At the RPBE on r²SCAN geometries level, interstitial Ta (Taᵢ) diffusion in molybdenum phosphide (P6̄m2, hexagonal) (remark: not checked against measurements) shows an activation energy for migration within the (001) plane of 1.35 eV, an upper bound on the barrier to 3D long-range migration, E_m of 1.73 eV, a formation energy of the highest transition state for Ta migration, referenced to bulk Ta of 7.94 eV, an E_int − E_min, with E_int for the true interstitial and E_min for the lowest-energy form, on a host site of 0.59 eV and an activation energy for migration as a true interstitial, with no stop on a host atom's site of 0.76 eV. At the RPBE level, a single Pt atom adsorbed on Au(100) (remark: the same calculation in r2SCAN+rVV10 missed its lab check on metal adatoms) shows an energy change on adsorbing an isolated atom on the surface (negative if bound) of -3.859 eV. According to r²SCAN+rVV10, the band of the antisymmetric C-H stretch of CH3 bonded to Si (the lower in wavenumber of 2 such; 5 modes per cell) at the reacting site after the step SiMe3(NMe2) → SiMe3* + NMe2* on bare hexagonal La₂O₃(0001) (simulation cell of 1.2 nm²) (remark: the product may have lower forms) has a mean bond distance of the stretching bonds of 1.096 Å and a Cartesian interatomic force constant along the bond of 29.6 eV/Å². At the DFT (r2SCAN) level, Ni at the N position in Ta₄N₅ (I4/m, tetragonal) (lowest-energy inequivalent site, rich limits bounded by the elemental phases or spontaneous vacancy formation, competing compounds not considered) (remark: not checked against measurements) shows a defect formation energy of dissolved Ni, Ta-rich chemical potentials, bulk Ni reference of 0.98 eV and a defect formation energy of dissolved Ni, N-rich chemical potentials, bulk Ni reference of 2.55 eV. According to transition-state theory on HSE06-D3(BJ)//r²SCAN+rVV10, the reaction Cr(CO)6 → Cr(CO)5* + CO (neutral ligand's displacement) on hydroxylated monoclinic HfO₂(1̄11) surface with terminal and bridging OH densities of 2.3 and 2.3 nm⁻², respectively (surface supercell of 1.31 nm²) (remark: not checked against measurements; the barrier may be largely the molecule's release from another site) has a log10 r (r in s⁻¹ per free site), from the gas phase at 1 Torr and 100 °C of -7.8, a log10 r (r in s⁻¹ per free site), from the gas phase at 1 Torr and 200 °C of -5.8, a log10 r (r in s⁻¹ per free site), from the gas phase at 1 Torr and 300 °C of -4.5 and a log10 r (r in s⁻¹ per free site), from the gas phase at 1 Torr and 400 °C of -3.6. According to DFT (r2SCAN), P trapped at a vacancy of Ni in Ni2Al3 (P-3m1) (P next to 8 Al and 3 Ni) (remark: not checked against measurements) has a binding energy E_b between the vacancy and the P interstitial (zero-point vibrations omitted, positive if binding is favourable) of 0.99 eV and an interstitial P–vacancy binding energy including zero-point energy (positive = attractive) of 1.00 eV. At the HSE06-D3(BJ)//r²SCAN+rVV10 level, the reaction Zr(dmae)* + Hdmae(g) → Zr(dmae)2* + H* (on O) (dmae = 2-dimethylaminoethoxide) at a top Zr atom (originally bonded to 6 O) on clean m-ZrO₂(1̄11) (cell area 1.33 nm²) (remark: not checked against measurements; a state may be metastable; crowded by its periodic images) shows a reaction energy of the ligand's uptake of -1.87 eV. According to TASK on r²SCAN+rVV10 geometries, heavily Br-doped γ-InSe (R3m), [Br] = 5.3×10²⁰ cm⁻³ (3.12% of Se sites) (bulk layered crystal, neutral periodic doping, site neighboring 3 In on the upper (+z) half of its layer, lattice not relaxed after doping (undoped r2SCAN+rVV10), site symmetry 3m, without SOC) (remark: the same calculation in HSE06 missed its lab check; another form is close in energy, and other methods may prefer it) has a calculated bandgap shift of the undoped host with the same number of added electrons and a uniform compensating background of -0.018 eV. According to harmonic transition-state theory on r²SCAN+rVV10//rev-vdW-DF2, the reaction Ru(CO)5* → Ru(CO)4* + CO* on Al-terminated RuAl(100) precovered with 16.1 H per nm² (1.61 nm² cell) (remark: the same calculation in rev-vdW-DF2 missed its lab check on clean surfaces' barriers; any barrier to entering the layer is left out; may be too fast, as any rise to the separated fragments isn't counted) has a log10(s_r) at 300 °C, with s_r the reactive sticking coefficient without blocking by the layer of 0.0. According to binary-encounter-Bethe (BEB) theory on G0W0 levels//ωB97X-D3(BJ), gaseous Cr(C6H6)(CO)3 (name: (benzene)tricarbonylchromium) (remark: not checked against measurements) has a total EI cross section (50 eV) of 25.3 Å², a total EI cross section (70 eV) of 27.4 Å², a total EI cross section (100 eV) of 27.3 Å², a total EI cross section (200 eV) of 22.7 Å², a total EI cross section (500 eV) of 13.8 Å² and a total EI cross section (1000 eV) of 8.52 Å². According to r²SCAN+rVV10, polar orthorhombic (Pca21) Hf0.5Zr0.5O2 with Si on 3.12% of the cation sites and Ce on 3.12% of the cation sites (stress-free, one quasi-random Hf15Zr15SiCeO64 cell, uniform polarization reversal through the tetragonal structure) (remark: not checked against measurements; the tetragonal structure is distorted) has a ferroelectric switching barrier of 34.5 meV per formula unit, an end-point energy difference of the switching path (final minus initial) at fixed dopant arrangement of -3.0 meV per formula unit and a ferroelectric polarization P_s along c, half of the total reversal 2P_s of 48.6 μC cm⁻². According to r²SCAN+rVV10, a wurtzite Al₀.₆₇Sc₀.₃₃N(0001) film sandwiched between two Pt(111) electrodes under short-circuit boundary conditions (8-cation-plane film, zigzag-chain ordered alloy, fcc Pt electrodes strained in-plane to match the film, sharp interfaces, single domain, Ta monolayer in place of the interfacial Pt plane of the top electrode, P directed away from the top interface) (remark: not checked against measurements; an electrode reconstructed) has a P_z(mid-film structure) − P_z(layered hexagonal) at zero field of 113.7 μC cm⁻², a D at the film center of 117.9 μC cm⁻² and a perpendicular strain ε_⊥ at the centre of the film, measured from bulk with the same in-plane lattice of 1.0 %. According to LAK on r²SCAN geometries, an O atom (bonded to 1 In, 1 Ga and 1 Zn; 3.45 Å from the defect) at interstitial H (charge -1; as a hydroxyl; nearest metals Zn at 2.6 Å, In at 2.7 Å, In at 3.0 Å, In at 3.1 Å and In at 3.1 Å) in amorphous multicomponent oxide with In, Ga and Zn cations in a mole ratio of 2:1:1 (remark: such values missed their lab check; a learned potential made the glass; metals trap two of the electrons, and in HSE06 such forms are almost never as stable as charge +1; includes a lasting rearrangement of the glass) has a ¹⁷O quadrupolar coupling constant C_Q of 4.95 MHz. At the RPBE on r²SCAN geometries level, Li diffusion via vacancies in titanium carbide (Fm3̄m, cubic) (occupying the Ti lattice site, associated with a missing Ti atom) (remark: not checked against measurements; a lower path may be missing; activation energies built on it missed their lab check) shows a 3D migration barrier of 4.79 eV and a peak energy of the highest impurity–vacancy exchange step, measured from the most strongly bound impurity–vacancy pair of 4.15 eV. At the hybrid DFT (HSE06) level, an N atom (bonded to 1 Si at 1.68 Å and 3 Ga at 1.98 to 2.04 Å; bonded to the added Si; 1.5 Å into the GaN from the interface at the Ga face (0001) of GaN) at a Ga dangling bond (backed by three N) with Si in place of the Ga (charge +2; 1.3 Å into the GaN from the interface at the Ga face (0001) of GaN) in a stack of GaN/SiO₂ heterostructure formed on the polar surfaces of GaN (remark: one small model of the interface) shows a ground-state intrinsic atomic orbital (IAO) charge on the nitrogen atom of -0.94 e. At the rev-vdW-DF2 level, Ti in place of one Mo atom 4.6 Å below the Mo/Si-terminated tetragonal MoSi2(110) surface (remark: this method missed its lab check on pure metals) shows an E_f(Ti_Mo) with respect to solid Ti and Mo of 0.25 eV.